Calculated properties

Crystal, Space group, Case, Method, Remark, Result
La₃Tl₂Ga, P3̄m1, -, LDA, -, volume 28.3 Å³ per atom
Ti₂Al, Cmcm, -, HSE06, -, volume 16.4 Å³ per atom
Fe₂Co, I4/mmm, external pressure of 8 GPa, AM05, -, net magnetic moment 2.28 μB per atom
IrPSe, P2₁3, -, OFR2, -, computed smallest direct gap 2.052 eV
Mg₂BrI₃, Pm, -, r2SCAN+D3(BJ), -, volume 32.7 Å³ per atom
AgZn₂AlS₂O₂, Fmm2, -, PBE0, -, computed band gap 1.93 eV
Cu₆AuAl, P6̄m2, -, PET-OMAD-S (machine-learned potential), -, elastic constant C44 39.16 GPa; Poisson's ratio (Hill average) 0.359; longitudinal speed of sound in a polycrystal 4.539 km/s; transverse speed of sound in a polycrystal 2.131 km/s; elastic Debye temperature 308.0 K
Mg₃BeSeTe₃, Pmm2, -, PBEsol+D3, -, mean electron effective mass 0.21 electron masses
CuSnSb, P3m1, -, HSE06, doubtful: it relaxed to a cell whose proportions differ from the given one's by over 8%, density of states within about 0.2 eV of the Fermi level 0.258 states/eV per atom; mean Fermi velocity 10.26 10⁵ m/s
YFe₂Ga₂C, P4/mmm, -, optB88-vdW, -, volume 13.7 Å³ per atom
L12 VIr₃, -, -1.5% uniaxial strain parallel to [001], HSE06, -, "density of states within about 0.2 eV of the Fermi level 0.344 states/eV per atom; mean Fermi velocity 6.573 10⁵ m/s; energy relative to the unstrained cell 4.591 meV/atom; uniaxial stress, positive in tension -7.356 GPa"
KBiHf₂O₆, P4mm, -, SOGGA11, -, lowest optical phonon at the zone centre (negative if imaginary) 19.63 cm⁻¹; mean electronic relative permittivity 4.516; long-wavelength refractive index (mean over directions) 2.125; birefringence (extraordinary less ordinary index) 0.007
La₂CaTiO₆, R3̄, -, HSE12s, -, computed band gap 5.31 eV
trigonal BaSi2, P-3m1, +1.2% uniaxial strain along [0001], OFR2, -, "density of states within about 0.2 eV of the Fermi level 0.285 states/eV per atom; mean Fermi velocity 5.372 10⁵ m/s; energy relative to the unstrained cell 0.378 meV/atom; uniaxial stress, positive in tension 0.796 GPa"
Ti5VAu2, P-4m2, -, r2SCAN, -, formation energy -0.35 eV per atom
Cd₅S₂Te₃, I4̄m2, -, PBEsol, -, formation energy -0.46 eV per atom
α-CdSO4, Pmn21, at 4 GPa, r2SCAN, -, bulk modulus 100 GPa
Zr₄P₃N, Pm3̄m, -, PET-OMAD-S (machine-learned potential), -, formation energy -1.34 eV per atom
Ga₇AlS₈, P3m1, -0.5% uniaxial strain parallel to [112̄0], r2SCAN+rVV10, -, "energy relative to the unstrained cell 0.194 meV/atom; uniaxial stress, positive in tension -0.576 GPa"
ScTaO4, P21/c, -, r2SCAN, -, hole mass (harmonic mean over directions) 2.523 m_e
HfZr₂TiN₄, Cmmm, -, LDA, -, density of states within about 0.2 eV of the Fermi level 0.395 states/eV per atom
wurtzite MgTe, P63mc, "+3% biaxial strain in the (0001) plane, other dimensions held", PBEsol, -, "energy relative to the unstrained cell 14.62 meV/atom; mean in-plane stress, positive in tension 2.203 GPa"
TiMoN, P4/mmm, -, r2SCAN, -, "resistivity times mean free path, ρλ (in the basal plane) 5.536 10⁻¹⁶ Ω m²; resistivity times mean free path, ρλ (along c) 8.257 10⁻¹⁶ Ω m²"
AgGaGeSe₄, I4̄, lattice fixed to that of AgGaSiSe₄, r2SCAN, -, static dielectric constant 10.2